Computed values

Compound	Case	Functional	Remark	Electronic dielectric constant along a	Electronic dielectric constant ε∞ along b	High-frequency dielectric constant along c
perovskite CaZrO3	(111) film at 0% biaxial strain, space group P21/c, pseudocubic axes a ≤ b ≤ c	GGA-PBEsol	the same calculation in PBEsol on the r2SCAN+rVV10 structure missed its lab check	4.62	4.71	4.71
perovskite cell of 8 SrTiO3 units with 4 of its strontium atoms replaced by barium	one quasi-random cell, (001) film at 0% biaxial strain, space group Cc, pseudocubic axes a ≤ b	GGA-PBEsol	the same calculation in PBEsol on the r2SCAN+rVV10 structure missed its lab check; for one orientation of the dopants	6.12	6.12	6.12
perovskite SrTiO3 with 1 Sr replaced by La and 1 Ti by Al in a supercell of 4 formula units	lowest arrangement found, (001) film at 0% biaxial strain, space group P1, pseudocubic axes a ≤ b	PBEsol on r²SCAN+rVV10 geometries	this method missed its lab check; for one orientation of the dopants	5.65	5.77	5.74
rutile TiO2 with 2 Al_Ti and 1 V_O per 16-f.u. cell	lowest arrangement found, (001) film at -1% biaxial strain, space group Fmm2, the ideal rutile cell's axes a ≤ b	DFT-LDA	the same calculation in PBEsol on the r2SCAN+rVV10 structure missed its lab check; the rutile cell can't hold a distortion that may lower it	6.35	6.35	7.70
rutile-structured TiO2 with Ti-site Sn substitution (3 in 8 f.u.)	one quasi-random cell, stress-free, space group C2, the ideal rutile cell's axes a ≤ b	GGA-PBEsol	the same calculation in PBEsol on the r2SCAN+rVV10 structure missed its lab check; functionals give different space groups	5.81	5.81	6.87
anatase TiO2 with 2 In for Ti and 1 O vacancy in 8 formula units	lowest arrangement found, stress-free, space group P1, the ideal anatase cell's axes a ≤ b	DFT-LDA	the same calculation in PBEsol on the r2SCAN+rVV10 structure missed its lab check; the anatase cell is probably only metastable; the anatase cell is partly reconstructed	5.43	5.33	5.52
perovskite cell of 8 SrTiO3 units with 1 of its titanium atoms replaced by carbon	stress-free, space group P1, pseudocubic axes a ≤ b ≤ c	PBEsol on r²SCAN+rVV10 geometries	this method missed its lab check	5.40	5.44	5.41
TiO2 crystallized in the anatase phase	(112) film at +1% biaxial strain, space group C2/c, the ideal anatase cell's axes a ≤ b	GGA-PBEsol	the same calculation in PBEsol on the r2SCAN+rVV10 structure missed its lab check	6.86	6.86	6.30
perovskite phase of SrTiO3	(001) film clamped to the lattice of CaRuO3, space group I4cm, pseudocubic axes a ≤ b	GGA-PBEsol	the same calculation in PBEsol on the r2SCAN+rVV10 structure missed its lab check	6.21	6.21	5.71
perovskite SrTiO3 with 1 Ba for Sr in 4 formula units	(111) film at 0% biaxial strain, space group Pm, pseudocubic axes a ≤ b ≤ c	PBEsol on r²SCAN+rVV10 geometries	this method missed its lab check; for one orientation of the dopants	6.22	6.14	6.14
rutile cell of 8 TiO2 formula units with substitution of 2 Sc for Ti and 2 F for O	lowest arrangement found, stress-free, space group P1, the ideal rutile cell's axes a ≤ b	GGA-PBEsol	the same calculation in PBEsol on the r2SCAN+rVV10 structure missed its lab check	5.75	5.73	6.58
rutile TiO2 with 1 Ti replaced by La and 1 by V in a supercell of 8 formula units	lowest arrangement found, stress-free, space group P1, the ideal rutile cell's axes a ≤ b	PBEsol on r²SCAN+rVV10 geometries	this method missed its lab check; the rutile cell is partly reconstructed	5.66	5.62	6.32
perovskite SrTiO3 with 1 Ga_Ti and 1 Nb_Ti substitutions in 8 formula units	lowest arrangement found, stress-free, space group P1, pseudocubic axes a ≤ b ≤ c	PBEsol on r²SCAN+rVV10 geometries	this method missed its lab check	5.80	5.80	5.92
perovskite CaTiO3	(111) film at +2% biaxial strain, space group Pc, pseudocubic axes a ≤ b ≤ c	DFT-LDA	the same calculation in PBEsol on the r2SCAN+rVV10 structure missed its lab check	6.32	6.32	6.22
anatase TiO2 co-doped with 1 La and 1 P on Ti sites per 8 formula units	lowest arrangement found, stress-free, space group P1, the ideal anatase cell's axes a ≤ b	GGA-PBEsol	the same calculation in PBEsol on the r2SCAN+rVV10 structure missed its lab check; the anatase cell is probably only metastable; the anatase cell is partly reconstructed	4.68	5.19	4.71
Ruddlesden-Popper Sr4Ti3O10	(001) film at +3% biaxial strain, space group Aea2, the ideal Ruddlesden-Popper cell's axes a ≤ b	PBEsol on r²SCAN+rVV10 geometries	this method missed its lab check; the Ruddlesden-Popper cell can't hold tilts that may lower it	5.20	5.20	5.35